Calculated properties

formula, system, method, remark, result
CaMgSi₂O₆ with an amorphous structure, "reaction Mg-O + H2O → Mg-OH + H-O of one molecule with one Mg-O bond, at one 2.02 Å bond picked for a low transition state and for a low product, with the attacked Mg bonded to 5 O, and the leaving O to 1 Si, 1 Mg and 1 Ca at angles of 88° and 118° to the bond", r2SCAN on r2SCAN+rVV10 geometries, not checked against measurements; a learned potential made the glass; other bonds change too; the search is unsure in glasses with a metal; includes a lasting rearrangement of the glass, energy of the molecule beside the bond before it reacts (relative to the free gas and the empty glass) -1.04 eV
gas-phase oxidative addition Ru(tmm)(CO)2 + SiH2Cl2 → Ru(SiH2Cl)(tmm)Cl(CO)2, tmm: trimethylenemethane, ωB97M-V//ωB97X-D3(BJ), this method missed its lab check on activation energies, "activation enthalpy at 298 K (from separated reactants, singlet path) -19.1 kJ/mol"